Simulation summary

Calculations on trigonal TiHf₂Se₄Te₂ [P3m1] (+0.8% biaxial strain in the (0001) plane) with r2SCAN+D3(BJ) yield a strain normal to the (0001) plane of -0.368 %.
With LDA, we obtain for CsKHfF6 [P3m1] (+1.2% biaxial strain in the (0001) plane) a calculated smallest direct gap of 6.962 eV.